Computed values

Crystal	System	Method	Remark	Result
the reaction TiHCl3* + H* → TiCl3* + H2* on Al-terminated γ-TiAl(110)	-	optB88-vdW//rev-vdW-DF2	the same calculation in rev-vdW-DF2 missed its lab check; the saddle is only one stage's, and another may be higher; DFT didn't follow the whole path	activation energy relative to the separately adsorbed reactants 1.47 eV
monoclinic (P21/c) Hf0.5Zr0.5O2 with Dy on 6.25% of the cation sites and compensating vacancies on 1.56% of the O sites	stress-free, one quasi-random Hf15Zr15Dy2O63 cell	r2SCAN+rVV10	not checked against measurements	Hill bulk modulus, BH 191 GPa; G_VRH 92 GPa